At the r2SCAN+rVV10 level, a freestanding (001)-oriented monoclinic ZrO₂ (P21/c) thin film with a thickness of 6 cation layers (2×1 cell, bare, doped with 1 Be for Zr and 1 O vacancy per 54 Å² cell, dopants in the outermost cation layer) (remark: not checked against measurements) shows an average effective coordination number of Be of 2.9, an average bond length d_avg at the Be site of 1.553 Å, an avg. Be partial charge (Bader) of 1.72 e, a minimum distance between Be and the oxygen vacancy of 2.78 Å and a mean bond-vector change far from the dopant atoms of 0.01 Å.